{"formula": "HfTaSi3C5", "sg": "Cm", "xc": "PBEsol", "calculated band gap [eV]": 0.00}